First-principles data

* AgInZrF8 (P-1), (001) surface: r²SCAN E_vac − E_VBM 7.57 eV
* Bi5 F1 N4 O19 Pb1 (P1): optB86b-vdW E_form -0.94 eV/atom
* Sc6Cu3Ga (P4/nmm): r²SCAN (remark: the magnetic order is undecided) magnetic moment per atom 0.15 μB/atom
* In1 La1 O3 (0001) surface (R-3): r²SCAN γ_surf 0.77 J/m2
* CaBiO2Cl (I4mm), scheme: MBD-FI, parts: layers: HSE06 without dispersion (on r2SCAN+rVV10's structures) HSE06 interlayer binding energy without van der Waals correction 28.8 meV/Å²
* Ca2Ta2O7 (Fd-3m), (211) surface, against: GaAs: HSE06, as a correction to r2SCAN (remark: a learned potential puts a cut that couldn't be used 0.17 J/m² lower) IP (HSE06) 5.71 eV, electron affinity (EA) from the HSE06 hybrid functional 1.93 eV
* NaPb5ScO12 (P21/m): r2SCAN+rVV10 E_form -1.41 eV/atom
* Al1 B2 Fe2 (P4/mbm): r²SCAN mass per unit volume 6.02 g/cm3, energy above the convex hull of competing phases -57 meV/atom, cohesive energy 5.37 eV/atom, DOS at the Fermi level 0.11 per eV per atom
* O6 Re1 Ta1 (Cmme): r²SCAN E_form -2.21 eV/atom
* S1 Se5 (C2): r2SCAN+rVV10 V/N 26.5 Å3/atom
* Cu1 Ge48 Ti47 (Pm): r²SCAN E_form -0.60 eV/atom
* Cu1 P3 Si2 (100) surface (Imm2): r²SCAN γ_surf 1.08 J/m2
* In10 Mg1 Se6 Sn1 Te12 (P1): r2SCAN+rVV10 shear modulus of elasticity 12 GPa, E-modulus 31 GPa
* Ca1 Hf2 N4 Zr1 (10-11) surface (P63/mmc): r²SCAN γ_surf 2.06 J/m2
* C3 In1 K5 N6 (02-1) surface (P1): r2SCAN+rVV10 (remark: may be polar) γ_surf 0.40 J/m2
* Ag7 Al1 Hg4 Se8 Sn3 Tc1 Te8 (P1): r2SCAN+rVV10 E_form -0.18 eV/atom
* Zr2Mn2FeAl (Cmcm): r²SCAN mean energy for a set of vacant lattice sites 2.51 eV
* Pd3Hg2Se (Cmcm): r²SCAN E_form -0.08 eV/atom
* Ge1 O3 Tl2 (P21/c): r²SCAN E_form -1.31 eV/atom
* Ag3 P1 Se4 (Pmn21): r²SCAN mass per unit volume 5.71 g/cm3, energy above the convex hull of competing phases 2 meV/atom, cohesive energy 2.92 eV/atom
* Ir20 Y23 (P-3m1): r²SCAN shear modulus of elasticity 50 GPa, E-modulus 130 GPa
* Ba8W3Re2O24 (R-3m): r²SCAN magnetic moment per atom 0.00 μB/atom
* Gd1 Na1 O48 V16 Zn6 (C2): r²SCAN mass per unit volume 4.39 g/cm3, energy above the convex hull of competing phases 20 meV/atom, cohesive energy 5.54 eV/atom
* Be2 Po1 Te1 (P-4m2): HSE06 E_form -0.34 eV/atom